{"compound": "Mg2ZnTe3", "space_group": "Cc", "system": "(010) surface plane, film 6.7 angstroms in thickness", "method": "r²SCAN", "electron affinity χ [eV]": 3.49}
{"compound": "TiPd9Te2", "space_group": "P4/mmm", "system": "neutral Ti-on-Te antisite, 24-atom cell, from the pure elements", "method": "r2SCAN+rVV10+SOC", "remark": "doubtful: it includes the strain energy of another functional's geometry", "formation enthalpy [eV]": -1.46}
{"compound": "SbSeCl", "space_group": "P3m1", "system": "free-standing 2D crystal, 2 ML", "method": "r2SCAN+D3(BJ)", "remark": "doubtful", "ionization potential (IP) [eV]": 5.17}
{"compound": "Pt2AgB", "space_group": "P2_1/m", "method": "HSE06", "DOS near E_F (about ±0.4 eV) [states/eV per atom]": 0.194}
{"compound": "CaMg2PBi", "space_group": "P3m1", "system": "Mg_Ca⁰, 45-atom supercell", "method": "RS-DDH", "calculated maximum gap around the Fermi energy [eV]": 0.996, "calculated gap between the highest occupied and lowest unoccupied levels [eV]": 0.996}
{"compound": "Ca2InBiN", "space_group": "P4/mmm", "method": "r²SCAN", "DOS near E_F (about ±0.4 eV) [states/eV per atom]": 0.195}
{"compound": "In2GaSb3", "space_group": "C2/m", "method": "HISS", "remark": "doubtful: it relaxed to a cell whose proportions differ from the given one's by over 8%", "DOS near E_F (about ±0.4 eV) [states/eV per atom]": 0.276}
{"compound": "LaPd5P", "space_group": "P4/mmm", "system": "Ca_La, 1 of 4 replaced", "method": "SevenNet-0 (machine-learned potential)", "substitution energy [eV]": 0.48}
{"compound": "RuCo2CuAl4", "space_group": "R-3m", "system": "V_Cu⁰, 32-atom supercell", "method": "optPBE-vdW", "DOS near E_F (about ±0.4 eV) [states/eV per atom]": 0.558}
{"compound": "La5CoAu2", "space_group": "Pbam", "method": "r²SCAN", "lattice parameter along the a axis [Å]": 9.036, "lattice parameter b [Å]": 12.84, "unit cell dimension c [Å]": 4.012, "ρ [g/cc]": 8.190, "mean distance to the closest neighbouring atom [Å]": 2.895, "minimum interatomic distance [Å]": 2.643}
{"compound": "Hf2ZrPt3Al3", "space_group": "Amm2", "method": "PBEsol+SOC", "average volume per atom [Å^3/atom]": 17.2}
{"compound": "HfSnSe2Te2", "space_group": "P-3m1", "system": "neutral Sn-on-Hf antisite, 24-atom cell, from the pure elements", "method": "MS-B86bl", "remark": "doubtful: it includes the strain energy of another functional's geometry", "formation enthalpy [eV]": 2.79}
{"compound": "Fe6Co", "space_group": "R-3m", "system": "neutral Fe vacancy (next to 3 Co and 5 Fe), 28-atom cell", "method": "GGA-PBEsol", "mean radial displacement of the defect's first coordination shell (positive outward) [Å]": -0.049, "max. displacement of host atoms [Å]": 0.079}
{"compound": "MgHf4In5", "space_group": "P4/mmm", "method": "r2SCAN+D3(BJ)", "average volume per atom [Å^3/atom]": 21.2}
{"compound": "calcium monoaluminate", "space_group": "P2_1/m", "system": "Ga_Ca, 1 of 4 replaced", "method": "r²SCAN", "remark": "doubtful: it includes the strain energy of another functional's geometry", "substitution energy [eV]": 5.71}
{"compound": "HfZr2S3Se3", "system": "sheet", "method": "HSE06", "remark": "doubtful", "electron affinity χ [eV]": 4.83}
{"compound": "Ga4P3Sb", "space_group": "P3m1", "system": "V_P⁰ (site 1 of 3), 32-atom supercell", "method": "r²SCAN", "remark": "doubtful: the moment doesn't fit the electron count, so bands are partly filled on this k-mesh", "total magnetic moment per cell [μB]": 0.561, "maximum local spin moment [μB]": 0.097}
{"compound": "HfZrIrCo", "space_group": "F-43m", "method": "PBEsol+DMFT", "remark": "not the ground state", "largest persistent d-electron local moment in the paramagnet [μB]": 0.805, "maximum equal-time d-shell moment [μB]": 1.546, "quasiparticle mass enhancement 1/Z": 1.816}
{"compound": "Ga4Al3P3Sb4", "space_group": "R3m", "method": "HSE06", "calculated maximum gap around the Fermi energy [eV]": 0.274, "calculated gap between the highest occupied and lowest unoccupied levels [eV]": 0.274}
{"compound": "Ra2Sn", "space_group": "Fm-3m", "system": "(110) surface, 9.0 Å film", "method": "r²SCAN", "surface energy γ [J m⁻²]": 0.43}
{"compound": "TiAl2", "space_group": "C2/m", "system": "Cd_Ti, 1 of 18 replaced", "method": "vdW-DF-C09", "DOS near E_F (about ±0.4 eV) [states/eV per atom]": 0.485}
{"compound": "Fe2Ir3Zn", "space_group": "P4/mmm", "system": "(110) surface plane, film 3.8 angstroms in thickness", "method": "GGA-PBEsol", "mean distance to the closest neighbouring atom [Å]": 2.468, "z_max − z_min of the slab's atomic positions [Å]": 2.465, "minimum interatomic distance [Å]": 2.435}
{"compound": "HfTi2Si2", "space_group": "P4/mbm", "system": "(100) surface plane, film 6.9 angstroms in thickness", "method": "MACE-MPA-0 (machine-learned potential)", "surface energy γ [J m⁻²]": 2.22}
{"compound": "Al5P4As", "space_group": "Cm", "system": "(010) surface plane, film 3.9 angstroms in thickness", "method": "HISS", "electron affinity χ [eV]": 3.46}
{"compound": "Ba2PtInO6", "space_group": "Fm-3m", "system": "neutral O vacancy, 30-atom cell", "method": "r²SCAN", "mean radial displacement of the defect's first coordination shell (positive outward) [Å]": 0.060, "max. displacement of host atoms [Å]": 0.244}
{"compound": "Hf2TiNi4Si4", "space_group": "Immm", "system": "Ag_Ni, 1 of 12 replaced", "method": "HSEsol", "DOS near E_F (about ±0.4 eV) [states/eV per atom]": 0.258}
{"compound": "dipotassium hexafluoronickelate", "space_group": "Fm-3m", "system": "(110) surface plane, film 8.6 angstroms in thickness", "method": "PBEsol+U", "ionization potential (IP) [eV]": 8.34}
{"compound": "Ca2Cu3AlGe4", "space_group": "P-4m2", "system": "N_i⁰, 30-atom cell, chemical potentials of the pure elements", "method": "r2SCAN+D3(BJ)+SOC", "remark": "doubtful: it includes the strain energy of another functional's geometry", "formation enthalpy [eV]": 0.91}
{"compound": "ZrTi2InB", "space_group": "P2/m", "system": "Nb substituting for Zr, 1 in 6", "method": "GGA-PBEsol", "substitution energy [eV]": 0.50}
{"compound": "ScVFe2", "space_group": "P4/mmm", "system": "(110) surface plane, film 6.2 angstroms in thickness", "method": "GGA-PBEsol", "remark": "doubtful", "DOS near E_F (about ±0.2 eV) [states/eV per atom]": 1.082, "near-E_F spin polarization [%]": -39.00, "maximum local spin moment [μB]": 1.281}
{"compound": "Y4RhAl", "space_group": "F-43m", "system": "Ge substituting for Al, 1 in 4", "method": "MS0", "DOS near E_F (about ±0.4 eV) [states/eV per atom]": 0.762}
{"compound": "La2HfZrPt2", "space_group": "C2/c", "method": "r²SCAN", "lattice parameter along the a axis [Å]": 9.462, "lattice parameter b [Å]": 13.78, "unit cell dimension c [Å]": 6.689}